Computed values

crystal & symmetry & system & theory & result & measured \\
\hline
MnTa & Pm$\bar{3}$m & - & r2SCAN meta-GGA & magnetic moment 0.00 μB per atom & - \\
CoC6N6H3 & P-31m & - & r²SCAN+rVV10 & magnetic moment 0.00 μB per atom & - \\
tausonite (strontium titanium oxide) & - & gap: HSE06, wavelength: 589, thickness: 500 & r²SCAN with independent particles and HSE06's gap, at 589 nm & refractive index at 589 nm, if that lies below the direct gap 2.31; birefringence at 589 nm, if that lies below the direct gap 0.000 & - \\
Bi$_3$Cu$_2$O$_{14}$Sb$_3$ & R$\bar{3}$m & - & r²SCAN+rVV10 & share of sunlight that a flat surface absorbs 83 %; transmittance of daylight through a film 10 nm thick 89 %; plasmonic quality −ε1/ε2 at 633 nm 0.00; reflectance at 633 nm 17 %; mean ε2 of the transitions between bands from 800 to 2500 nm 0.5; mean absorption of a small sphere in water from 700 to 1350 nm 0.77 μm² per μm³ & - \\
CuIn3Sb2Te2 & P-4m2 & - & PBEsol-1/2 & excess of the least direct gap over the band gap in PBEsol-1/2 0.00 eV & - \\
In$_3$NbTi$_4$ & P4/mmm & start: r²SCAN & G0W0@r²SCAN & lifetime of electrons at 2 eV by G0W0 3.05 fs; inelastic mean free path of electrons at 2 eV by G0W0 0.7 nm; lifetime of holes at 2 eV by G0W0 4.0 fs; inelastic mean free path of holes at 2 eV by G0W0 1.3 nm; inelastic mean free path of electrons at 5 eV by G0W0 0.4 nm & - \\
GaInTe$_3$ & Cc & - & DFT (PBEsol) & shear modulus 14 GPa; Young's modulus 35 GPa & - \\
BaBi$_2$O$_4$ & C2/m & - & r2SCAN meta-GGA & shear modulus 12 GPa; Young's modulus 30 GPa & - \\
AsRuTe & P2$_1$/c & - & HSE06 hybrid DFT & calculated band gap 1.71 eV & - \\
YAu2Si2 & I4/mmm & - & r2SCAN meta-GGA & mean ε2 of the transitions between bands from 800 to 2500 nm 24.4; mean absorption of a small sphere in water from 700 to 1350 nm 6.1 μm² per μm³; mean absorption of a small sphere in water from 400 to 700 nm 13.1 μm² per μm³ & - \\
Cd$_2$Dy & P6/mmm & (11$\bar{2}$2)-oriented surface & r2SCAN meta-GGA & surface energy 1.02 J/m² & - \\
LiMgAlMo3O12 & Pna21 & - & HSE06 hybrid DFT & calculated band gap 5.47 eV & - \\
B20 PtAl & P213 & - & Meep, on r²SCAN & wire-grid extinction ratio at 365 nm 32.0 dB; wire-grid transmittance at 365 nm 65 % & - \\
CuLiSr & C2/m & - & r2SCAN meta-GGA & density 3.25 g/cm³; energy above competing phases 44 meV/atom; cohesive energy 2.43 eV/atom; states at Fermi level 0.55 per eV per atom & - \\
Co$_2$FeMn & P4/mmm & - & r2SCAN meta-GGA & largest atomic moment 3.12 μB; magnetisation 2.30 T; size of the spin polarisation at Fermi level 46 %; lead of parallel spins over the best other order 191 meV per magnetic atom & - \\
dimorphite (As4S3) & Pnma & - & r²SCAN+D4 & formation energy -0.13 eV per atom & - \\
N$_2$SrTh & R$\bar{3}$m & - & r²SCANh & magnetic moment 0.00 μB per atom & - \\
O$_4$SnZr & P2/c & temperature: 300 & r2SCAN meta-GGA & lattice thermal conductivity in its best direction at 300 K by the Boltzmann equation in r2SCAN 13.69 W/(m K); mean lattice thermal conductivity with one isotope of each element at 300 K by the Boltzmann equation in r2SCAN 12.42 W/(m K); share of the heat-carrying phonons' scattering that is by four-phonon collisions at 300 K by the Boltzmann equation in r2SCAN 2.7 %; free path beyond which half of the heat is carried at 300 K by the Boltzmann equation in r2SCAN 45.7 nm; lattice thermal conductivity along a at 300 K by the Boltzmann equation in r2SCAN 13.53 W/(m K); lattice thermal conductivity along b at 300 K by the Boltzmann equation in r2SCAN 10.00 W/(m K) & - \\
calcium sulphide & F$\bar{4}$3m & - & r2SCAN meta-GGA & bulk modulus 42 GPa & CaS (oldhamite, Fm-3m): bulk modulus = 56.7 GPa (isothermal, high-pressure XRD) \\
stannite-type CuGaSe$_4$Zn$_2$ & - & - & Meep, on r²SCAN with the gap of HSE06 & wire-grid extinction ratio at 193 nm 33.6 dB; wire-grid transmittance at 193 nm 21 % & - \\
HfO2 & Pca21 & - & Meep, on r²SCAN with the gap of HSE06 & wire-grid extinction ratio at 193 nm 1.8 dB; wire-grid transmittance at 193 nm 81 % & - \\
B$_2$F$_2$O$_3$Sn & P31m & (10$\bar{1}$0)-oriented surface & r²SCAN+rVV10 & ionization energy 6.60 eV & - \\
In$_3$Mg$_2$Y & Pmmm & - & r2SCAN meta-GGA & formation energy -0.30 eV per atom & - \\
Zr$_{3}$Tc$_{2}$Ga & P$\bar{3}$m1 & - & r²SCAN, with independent particles & film's extinction coefficient k at 365 nm 3.65; film's refractive index n at 365 nm 3.38 & - \\